{"compound": "RhCaSr₃", "space_group": "#12", "method": "DFT (r2SCAN)", "bulk resistivity times mean free path along the axis where the product is largest [×10⁻¹⁶ Ω m²]": 37.2}